First-principles data

compound & case & theory & remark & quadrupole coupling C_Q of ¹⁷O [MHz] & field-gradient asymmetry η \\
\hline
amorphous InGaZnO4 & O atom (bonded to 1 In, 1 Ga and 1 Zn; to 1 In, 1 Ga and 2 Zn without the defect; 2.64 Å from the defect) at an O vacancy (charge +2; the missing O was bonded to 2 Ga and 1 Zn; nearest metals Ga at 2.1 Å, Zn at 2.2 Å, Ga at 2.6 Å, Zn at 3.0 Å and In at 3.2 Å) & r2SCAN meta-GGA & such values missed their lab check; a learned potential made the glass & 3.41 & 0.77 \\